{"formula": "β-Ga2O3", "case": "vacancy-magnesium pair (V_O–Mg_Ga), lowest formation energy configuration for each q", "xc": "DD-r2SCAN", "remark": "not checked against measurements", "V_rel (q = +1, EF = VBM) [Å^3]": 6.8, "relaxation volume of the defect with charge +1, electron chemical potential at the CBM [Å^3]": 14.0, "linear strain dependence of the formation energy under in-plane biaxial tension on (001), defect charge +1, Fermi level pinned at the valence band edge [meV/%]": -69, "dE^f/dε under [100] uniaxial tension, charge state +1, EF = EV [meV/%]": 16}